{"formula": "O atom at an interstitial site inside a suspended 2H-MoS2 monolayer", "xc": "rev-vdW-DF2", "remark": "the same atoms are lower as another defect; not checked against measurements", "binding energy of the free neutral atom to the sheet (positive if bound) [eV]": 2.15}
{"formula": "Ge adatom on free-standing monolayer 2H-WSe2", "xc": "r²SCAN+rVV10", "remark": "not checked against measurements", "binding energy of the free neutral atom to the sheet (positive if bound) [eV]": 1.10}
{"formula": "Cl adatom on free-standing monolayer 2H-WS2", "xc": "DFT-HSE06", "remark": "not checked against measurements", "binding energy of the free neutral atom to the sheet (positive if bound) [eV]": 0.51}